First-principles data

transition-state theory on r2SCAN+rVV10 run on OH-terminated amorphous HfO2 (6.7 OH nm⁻²), (cyclopentadienyl)indium adsorbed on a full inhibitor layer of (dimethylamino)trimethylsilane (bound by SiMe3(NMe2) + H* → SiC3H9* + C2H7N; 2.5 per nm²), less one molecule per cell,, 1.19 nm² supercell, gas pressure 10 Pa (remark: not checked against measurements; one patch of a glass that a learned potential made; with estimated vibrations) finished: log10 of the equilibrium fractional coverage by the intact molecule, ignoring reactions (250 °C) = -5.8